According to DFT-PBE, TiSi (010) [No. 65] (16.4 Å thick) (remark: doubtful: it includes the strain energy of another functional's geometry) has a surface energy of 1.13 J/m².
According to DFT (LDA), a neutral vacant In site (next to 1 As and 3 Sb) in In4GaAs2Sb3 [No. 8] (30 atoms/cell) (remark: doubtful: the moment doesn't fit the electron count, so bands are partly filled on this k-mesh) has a net spin moment of the cell of 0.552 μB and a largest spin moment on one atom of 0.137 μB.
At the DFT-PBE level, Ga substituting for Ge in WGeSi [I4mm] (1 in 9) shows a lattice constant a of 3.283 Å, a lattice constant c of 8.099 Å, a mean distance from the doped site to its 10 nearest neighbours of 2.697 Å and a change in volume per atom of -0.003 %.
According to MACE-MPA-0 (machine-learned potential), ordered Zn0.25Hg0.75S [No. 215] has an energy of mixing from ZnS and HgS in the F-43m structure of 13.21 meV/atom.